DFT results

MgZrFe2Co2 [Imm2] by r²SCAN => net magnetization 1.16 μB per atom
(110)-oriented WIr2O6 surface [P42/mnm] by r²SCAN => vacuum work function 5.43 eV
Mn3MoNbP5 [P21/m] by r²SCAN+rVV10 => ΔE_f -0.71 eV atom⁻¹
MoY2N4 [Pnma] by the learned potential PET-MAD, at its own relaxed structure and not DFT's => equilibrium volume predicted by a machine-learned interatomic potential 15.38 Å^3/atom, E_f (MLIP energies, MLIP-relaxed geometries) -1.448 eV atom⁻¹, MLIP energy above competing phases (MLIP-relaxed structures) -93 meV atom⁻¹
Mn4AsPo2 [I4/mmm] by r²SCAN => atomic volume 25.6 Å^3/atom
Cu4Na3O8 [C2/m] by r²SCAN => K_0 58 GPa
WFeBa3N5 [P21] by r²SCAN => density 6.39 g cm⁻³, energy above the lowest-energy combination of other phases 18 meV atom⁻¹, cohesive energy per atom 5.19 eV atom⁻¹
Cr2Si [Pnma] by r²SCAN => density 5.60 g cm⁻³, cohesive energy per atom 3.99 eV atom⁻¹, DOS(E_F) 0.303 per eV per atom
NaCrTe2 [P-3m1] by r²SCAN => ΔE_f -0.77 eV atom⁻¹
Sc3InSe6 [C222] by r²SCAN+rVV10 => density 4.93 g cm⁻³, cohesive energy per atom 4.77 eV atom⁻¹
VTi4O5 [C2/m] by r²SCAN => net magnetization 0.00 μB per atom
CaSn(CO3)2 [P21/c] by r²SCAN => ΔE_f -1.92 eV atom⁻¹
TaHfTbN4 [Pnma] by r²SCAN => ΔE_f -1.71 eV atom⁻¹
FeTh [Cmcm] by r²SCAN => max. atomic moment 2.46 Bohr magnetons, net magnetization 0.00 T, Fermi-level spin polarization magnitude 0.00 %, energy change from FM to the most stable non-FM ordering -29 meV per magnetic atom
rock salt thorium(IV) carbide by PBEsol => net magnetization 0.00 μB per atom
VS (vanadium(II) sulfide) [Pmmn] by r²SCAN => theoretical E_gap 0.66 eV